Calculations on gaseous AlMe3(AsH3) (name: (arsine)trimethylaluminium) with G0W0@ωB97X-D3(BJ)//ωB97X-D3(BJ) yield an electron binding energy of occupied level 1, numbered downward from the highest with degenerate levels taken together of 9.5 eV.
With G0W0@ωB97X-D3(BJ)//ωB97X-D3(BJ), we obtain for gaseous SiMe3(iBu) (name: isobutyltrimethylsilane) an electron binding energy of occupied level 1, numbered downward from the highest with degenerate levels taken together of 10.1 eV, an electron binding energy of occupied level 2, numbered downward from the highest with degenerate levels taken together of 10.7 eV, an electron binding energy of occupied level 3, numbered downward from the highest with degenerate levels taken together of 11.7 eV, an electron binding energy of occupied level 4, numbered downward from the highest with degenerate levels taken together of 11.8 eV, an electron binding energy of occupied level 5, numbered downward from the highest with degenerate levels taken together of 12.4 eV and an electron binding energy of occupied level 6, numbered downward from the highest with degenerate levels taken together of 13.3 eV.
With G0W0@ωB97X-D3(BJ)//ωB97X-D3(BJ), we obtain for gaseous SiH2(NMe2)2 (name: bis(dimethylamino)silane) an electron binding energy of occupied level 1, numbered downward from the highest with degenerate levels taken together of 8.7 eV, an electron binding energy of occupied level 2, numbered downward from the highest with degenerate levels taken together of 11.9 eV, an electron binding energy of occupied level 3, numbered downward from the highest with degenerate levels taken together of 12.4 eV, an electron binding energy of occupied level 4, numbered downward from the highest with degenerate levels taken together of 13.1 eV, an electron binding energy of occupied level 5, numbered downward from the highest with degenerate levels taken together of 13.9 eV and an electron binding energy of occupied level 6, numbered downward from the highest with degenerate levels taken together of 14.5 eV.
With G0W0@ωB97X-D3(BJ)//ωB97X-D3(BJ), we obtain for gaseous Al(C5Me5)Me2 (name: dimethyl(pentamethylcyclopentadienyl)aluminium) an electron binding energy of occupied level 1, numbered downward from the highest with degenerate levels taken together of 7.5 eV.
Calculations on gaseous B(SiMe3)Cl2 (name: dichloro(trimethylsilyl)borane) with G0W0@ωB97X-D3(BJ)//ωB97X-D3(BJ) yield an electron binding energy of occupied level 1, numbered downward from the highest with degenerate levels taken together of 10.0 eV, an electron binding energy of occupied level 2, numbered downward from the highest with degenerate levels taken together of 11.1 eV, an electron binding energy of occupied level 3, numbered downward from the highest with degenerate levels taken together of 11.6 eV, an electron binding energy of occupied level 4, numbered downward from the highest with degenerate levels taken together of 12.0 eV, an electron binding energy of occupied level 5, numbered downward from the highest with degenerate levels taken together of 13.2 eV and an electron binding energy of occupied level 6, numbered downward from the highest with degenerate levels taken together of 13.8 eV.
Calculations on gaseous Ag(CO) (name: carbonylsilver) with G0W0@ωB97X-D3(BJ)//ωB97X-D3(BJ) (remark: not checked against measurements) yield an electron binding energy of occupied level 1, numbered downward from the highest with degenerate levels taken together of 6.8 eV, an electron binding energy of occupied level 2, numbered downward from the highest with degenerate levels taken together of 11.7 eV, an electron binding energy of occupied level 3, numbered downward from the highest with degenerate levels taken together of 12.0 eV, an electron binding energy of occupied level 4, numbered downward from the highest with degenerate levels taken together of 14.3 eV, an electron binding energy of occupied level 5, numbered downward from the highest with degenerate levels taken together of 16.8 eV and an electron binding energy of occupied level 6, numbered downward from the highest with degenerate levels taken together of 19.7 eV.
Calculations on gaseous As(SiH3)2 (name: bis(silyl)arsenic) with G0W0@ωB97X-D3(BJ)//ωB97X-D3(BJ) (remark: not checked against measurements) yield an electron binding energy of occupied level 1, numbered downward from the highest with degenerate levels taken together of 9.0 eV, an electron binding energy of occupied level 2, numbered downward from the highest with degenerate levels taken together of 9.6 eV, an electron binding energy of occupied level 3, numbered downward from the highest with degenerate levels taken together of 10.0 eV, an electron binding energy of occupied level 4, numbered downward from the highest with degenerate levels taken together of 10.3 eV, an electron binding energy of occupied level 5, numbered downward from the highest with degenerate levels taken together of 10.6 eV and an electron binding energy of occupied level 6, numbered downward from the highest with degenerate levels taken together of 12.5 eV.
Calculations on gaseous Ge(OH)(Me-amd) (name: (N,N'-dimethylacetamidinato)(hydroxo)germanium) with G0W0@ωB97X-D3(BJ)//ωB97X-D3(BJ) yield an electron binding energy of occupied level 1, numbered downward from the highest with degenerate levels taken together of 8.4 eV, an electron binding energy of occupied level 2, numbered downward from the highest with degenerate levels taken together of 8.5 eV, an electron binding energy of occupied level 3, numbered downward from the highest with degenerate levels taken together of 10.4 eV, an electron binding energy of occupied level 4, numbered downward from the highest with degenerate levels taken together of 10.7 eV, an electron binding energy of occupied level 5, numbered downward from the highest with degenerate levels taken together of 11.8 eV and an electron binding energy of occupied level 6, numbered downward from the highest with degenerate levels taken together of 12.3 eV.
Calculations on gaseous SiCl2(NMe2)2 (name: dichlorobis(dimethylamino)silane) with G0W0@ωB97X-D3(BJ)//ωB97X-D3(BJ) yield an electron binding energy of occupied level 1, numbered downward from the highest with degenerate levels taken together of 9.2 eV, an electron binding energy of occupied level 2, numbered downward from the highest with degenerate levels taken together of 11.4 eV, an electron binding energy of occupied level 3, numbered downward from the highest with degenerate levels taken together of 11.7 eV, an electron binding energy of occupied level 4, numbered downward from the highest with degenerate levels taken together of 12.1 eV, an electron binding energy of occupied level 5, numbered downward from the highest with degenerate levels taken together of 12.9 eV and an electron binding energy of occupied level 6, numbered downward from the highest with degenerate levels taken together of 13.4 eV.
With G0W0@ωB97X-D3(BJ)//ωB97X-D3(BJ), we obtain for gaseous Ni(allyl) (name: (allyl)nickel) (remark: not checked against measurements) an electron binding energy of occupied level 1, numbered downward from the highest with degenerate levels taken together of 6.7 eV, an electron binding energy of occupied level 2, numbered downward from the highest with degenerate levels taken together of 7.5 eV, an electron binding energy of occupied level 3, numbered downward from the highest with degenerate levels taken together of 7.9 eV, an electron binding energy of occupied level 4, numbered downward from the highest with degenerate levels taken together of 7.9 eV, an electron binding energy of occupied level 5, numbered downward from the highest with degenerate levels taken together of 8.3 eV and an electron binding energy of occupied level 6, numbered downward from the highest with degenerate levels taken together of 8.5 eV.
With G0W0@ωB97X-D3(BJ)//ωB97X-D3(BJ), we obtain for gaseous AlMe(OH) (name: hydroxo(methyl)aluminium) (remark: not checked against measurements) an electron binding energy of occupied level 1, numbered downward from the highest with degenerate levels taken together of 7.7 eV, an electron binding energy of occupied level 2, numbered downward from the highest with degenerate levels taken together of 11.1 eV, an electron binding energy of occupied level 3, numbered downward from the highest with degenerate levels taken together of 11.8 eV, an electron binding energy of occupied level 4, numbered downward from the highest with degenerate levels taken together of 12.0 eV, an electron binding energy of occupied level 5, numbered downward from the highest with degenerate levels taken together of 12.6 eV and an electron binding energy of occupied level 6, numbered downward from the highest with degenerate levels taken together of 13.1 eV.
Calculations on gaseous PF2 (name: phosphorus difluoride) with G0W0@ωB97X-D3(BJ)//ωB97X-D3(BJ) (remark: not checked against measurements) yield an electron binding energy of occupied level 1, numbered downward from the highest with degenerate levels taken together of 9.2 eV, an electron binding energy of occupied level 2, numbered downward from the highest with degenerate levels taken together of 13.1 eV, an electron binding energy of occupied level 3, numbered downward from the highest with degenerate levels taken together of 14.0 eV, an electron binding energy of occupied level 4, numbered downward from the highest with degenerate levels taken together of 16.0 eV, an electron binding energy of occupied level 5, numbered downward from the highest with degenerate levels taken together of 16.7 eV and an electron binding energy of occupied level 6, numbered downward from the highest with degenerate levels taken together of 17.1 eV.
With G0W0@ωB97X-D3(BJ)//ωB97X-D3(BJ), we obtain for gaseous SiCpMe (name: (cyclopentadienyl)(methyl)silicon) an electron binding energy of occupied level 1, numbered downward from the highest with degenerate levels taken together of 8.2 eV, an electron binding energy of occupied level 2, numbered downward from the highest with degenerate levels taken together of 8.9 eV, an electron binding energy of occupied level 3, numbered downward from the highest with degenerate levels taken together of 9.2 eV, an electron binding energy of occupied level 4, numbered downward from the highest with degenerate levels taken together of 12.2 eV, an electron binding energy of occupied level 5, numbered downward from the highest with degenerate levels taken together of 13.3 eV and an electron binding energy of occupied level 6, numbered downward from the highest with degenerate levels taken together of 13.8 eV.
With G0W0@ωB97X-D3(BJ)//ωB97X-D3(BJ), we obtain for gaseous ScCl2 (name: scandium dichloride) (remark: not checked against measurements) an electron binding energy of occupied level 1, numbered downward from the highest with degenerate levels taken together of 7.4 eV, an electron binding energy of occupied level 2, numbered downward from the highest with degenerate levels taken together of 11.5 eV, an electron binding energy of occupied level 3, numbered downward from the highest with degenerate levels taken together of 11.7 eV, an electron binding energy of occupied level 4, numbered downward from the highest with degenerate levels taken together of 12.7 eV, an electron binding energy of occupied level 5, numbered downward from the highest with degenerate levels taken together of 23.7 eV and an electron binding energy of occupied level 6, numbered downward from the highest with degenerate levels taken together of 38.1 eV.
Calculations on gaseous LaCl3(NMe3) (name: trichloro(trimethylamine)lanthanum) with G0W0@ωB97X-D3(BJ)//ωB97X-D3(BJ) (remark: not checked against measurements) yield an electron binding energy of occupied level 1, numbered downward from the highest with degenerate levels taken together of 10.8 eV, an electron binding energy of occupied level 2, numbered downward from the highest with degenerate levels taken together of 10.9 eV, an electron binding energy of occupied level 3, numbered downward from the highest with degenerate levels taken together of 11.2 eV, an electron binding energy of occupied level 4, numbered downward from the highest with degenerate levels taken together of 11.2 eV, an electron binding energy of occupied level 5, numbered downward from the highest with degenerate levels taken together of 11.6 eV and an electron binding energy of occupied level 6, numbered downward from the highest with degenerate levels taken together of 11.8 eV.
Calculations on gaseous C2H6 (name: ethane) with G0W0@ωB97X-D3(BJ)//ωB97X-D3(BJ) yield an electron binding energy of occupied level 1, numbered downward from the highest with degenerate levels taken together of 12.8 eV, an electron binding energy of occupied level 2, numbered downward from the highest with degenerate levels taken together of 13.2 eV and an electron binding energy of occupied level 3, numbered downward from the highest with degenerate levels taken together of 15.5 eV.